{"compound": "monoclinic AlNbO4", "system": "temperature: 300, grain: 20, mass of: Al, mass: 93.0", "method": "Boltzmann equation in the hybrid HSE06, with Al's mass set to 93", "orientationally averaged κph at room temperature from the BTE with HSE06 force constants and an artificial mass for one element [W/m·K]": 14.37, "largest eigenvalue of the κl tensor at room temperature (Peierls–Boltzmann equation, HSE06, mass of one species rescaled) [W/m·K]": 16.73, "lattice thermal conductivity along the least conductive direction at room temperature (BTE, HSE06, atomic mass of one element changed) [W/m·K]": 12.33, "lattice thermal conductivity anisotropy ratio κ_max/κ_min at room temperature (BTE, HSE06, one element's mass changed)": 1.36, "average isotopically pure lattice thermal conductivity at room temperature (BTE, HSE06, atomic mass of one element changed) [W/m·K]": 14.38, "average fractional linewidth Γ/ω at room temperature from the HSE06 phonon BTE with a fictitious mass for one atomic species [%]": 1.39}
{"compound": "filled β-manganese Mo3Co2N", "method": "r2SCAN meta-GGA", "width of the photon-energy interval showing hyperbolic behaviour [eV]": 0.00, "C*ab": 2, "color coordinate L*": 83.3, "CIE a*": 0.00, "CIE 1976 colour parameter b*": 2, "smallest eigenvalue of the plasma frequency tensor [eV]": 1.71}